Simulation summary

1. barium metaniobate (No. 20), mobile holes (h⁺): r2SCAN + SOC (remark: The holes are so heavy that they may hop rather than move in bands, which the calculation assumes) highest power factor over relaxation time (300 K) 7.2 ×10¹⁰ W/(m K² s), highest power factor over relaxation time (600 K) 9.1 ×10¹⁰ W/(m K² s), highest power factor over relaxation time (900 K) 9.9 ×10¹⁰ W/(m K² s)
2. monoclinic FeNbO4 (P2/c): r2SCAN+U mean on site force constant (Fe) 221 N/m, mean on site force constant (Nb) 464 N/m, mean on site force constant (O) 214 N/m
3. benitoite-type barium zirconium trisilicate: DFT (r2SCAN) largest Pockels coefficient 1.46 pm/V, largest n3r 6.99 pm/V, largest n3r over the permittivity along the field 0.79 pm/V
4. wurtz-stannite Cu2CdSiS4, at T = 600 K: DFT (r2SCAN) cubic forces at classical thermal displacements percent of harmonic 29, four phonon percent of heat carrying phonons scattering 23, tunnelling percent of conductivity 11
5. spinel zinc gallium oxide (No. 227), XPS Ga 2p3/2 signal: hybrid DFT (HSE06) binding energy from the valence band top 1111.58 eV
6. NaSrP (No. 189), at T = 600 K: r2SCAN+rVV10 lattice thermal conductivity 1.7 W/(m K), isotopically pure lattice thermal conductivity 1.7 W/(m K), lattice thermal conductivity in 100 nm grains 1.4 W/(m K), lattice thermal diffusivity 1.0 mm²/s, isochoric heat capacity 1.63 MJ/(m³ K), heat capacity weighted anharmonic linewidth percent of frequency 4.3
7. α-BeCl2 (Ibam), at 300 K: r2SCAN+rVV10 lattice thermal conductivity 4.8 W/(m K), isotopically pure lattice thermal conductivity 5.0 W/(m K), lattice thermal conductivity in 100 nm grains 4.0 W/(m K), lattice thermal diffusivity 3.1 mm²/s, isochoric heat capacity 1.56 MJ/(m³ K), heat capacity weighted anharmonic linewidth percent of frequency 2.8
8. Zr3Ni4Bi2Sb2 (No. 121), conduction electrons: HSE06 + SOC Seebeck coefficient at 600 K (doping 1e+18 per cm³) -517 μV/K, Seebeck coefficient at 600 K (doping 1e+19 per cm³) -420 μV/K, Seebeck coefficient at 600 K (doping 1e+20 per cm³) -234 μV/K, Seebeck coefficient at 600 K (doping 1e+21 per cm³) -93 μV/K
9. Mg3BiSb (No. 156), at T = 300 K: r2SCAN+rVV10 cubic forces at classical thermal displacements percent of harmonic 24, four phonon percent of heat carrying phonons scattering 17, tunnelling percent of conductivity 10
10. Sm3Sb5O12 (I-43m): DFT (r2SCAN) mean phonon frequency (Sm) 138 cm-1, mean phonon frequency (Sb) 166 cm-1, mean phonon frequency (O) 401 cm-1
11. ordered Hf0.75Zr0.25O2 (No. 2), conduction electrons: HSE06 + SOC highest power factor over relaxation time (300 K) 7.2 ×10¹⁰ W/(m K² s), highest power factor over relaxation time (600 K) 17 ×10¹⁰ W/(m K² s), highest power factor over relaxation time (900 K) 27 ×10¹⁰ W/(m K² s)
12. Eu2HoTaO6 (P21/c): DFT (r2SCAN) (remark: 4f levels left out) energy above hull 0.0 meV/atom, density 8.96 g/cm³, net moment without the 4f moments of Ho 0.00 μB per formula unit
13. Na3AuO2 (No. 136): DFT (r2SCAN) highest polar longitudinal frequency 619 cm-1
14. boron nitride (No. 187), conduction electrons: r2SCAN + SOC Seebeck coefficient at 900 K (doping 1e+18 per cm³) -801 μV/K, Seebeck coefficient at 900 K (doping 1e+19 per cm³) -603 μV/K, Seebeck coefficient at 900 K (doping 1e+20 per cm³) -406 μV/K, Seebeck coefficient at 900 K (doping 1e+21 per cm³) -215 μV/K
15. BiCu3Se4 (No. 31): DFT (r2SCAN) highest phonon frequency 210 cm-1, mean phonon frequency 128 cm-1, Debye temperature of the mean phonon frequency 245 K, widest phonon gap 0 cm-1, zero point energy 23.8 meV/atom, isochoric specific heat at 298 K 0.268 J/(g K)
16. lanthanum(III) molybdate (No. 15): DFT (r2SCAN) strongest infrared line 810 cm-1, strongest infrared line's intensity 2653 km/mol, total infrared intensity 15302 km/mol, highest polar longitudinal frequency 952 cm-1